First-principles data

TiN(100) (clean surface), reaction GaMe3 → GaMe2* + Me* (GaMe3 = trimethylgallium), supercell area 1.16 nm², p_gas = 10 Pa / transition-state theory on rev-vdW-DF2//r²SCAN+rVV10 (remark: this method missed its lab check on sticking probabilities; the product can fall back, so it assumes a further step that takes 1 s; the saddle may be that of another motion; with estimated vibrations) / lg(r_net / s⁻¹) per site, competing pathways excluded, T = 150 °C: -8.6 / lg(r_net / s⁻¹) per site, competing pathways excluded, T = 250 °C: -9.8 / lg(r_net / s⁻¹) per site, competing pathways excluded, T = 350 °C: -10.7 / lg(r_net / s⁻¹) per site, competing pathways excluded, T = 450 °C: -11.2
wurtzite Al0.83Sc0.17N with O on 12.5% of the anion sites and compensating vacancies on 4.17% of the cation sites, stress-free, one quasi-random Al38Sc8N42O6 cell / DFT-PBEsol (remark: the same calculation in r2SCAN+rVV10 missed its lab check) / k_t²: 17.3 %
β-Si3N4 (0001) with surface densities of 6.0 nm⁻² for NH2 and 6.0 nm⁻² for NH, C atom (bonded to 3 H and C; one of 8 alike) of intact adsorbed Hf(OiPr)4, surface coverage 0.67 nm⁻² / r²SCAN ΔSCF on r²SCAN+rVV10 geometries (remark: not checked against measurements) / core-level C 1s binding-energy shift (relative to C bonded to 3 H and C in gaseous Hf(OiPr)4): -0.97 eV / initial-state part of the C 1s shift (relative to C bonded to 3 H and C in gaseous Hf(OiPr)4): -0.30 eV / final-state (screening) part of the C 1s shift (relative to C bonded to 3 H and C in gaseous Hf(OiPr)4): -0.67 eV
Ta (space group Im-3m), free-standing 1.52 nm diameter [100] nanowire, 33 atoms per repeat, 300 K, current along the wire / RPBE on rescaled r²SCAN geometries (remark: not checked against measurements; a slightly lower magnetic state may exist) / ballistic electrical conductance for a chemical potential shift of -0.2 eV: 25.7 G₀ / ballistic electrical conductance for a chemical potential shift of -0.1 eV: 25.6 G₀ / ballistic electrical conductance for a chemical potential shift of +0.1 eV: 26.1 G₀ / ballistic electrical conductance for a chemical potential shift of +0.2 eV: 24.2 G₀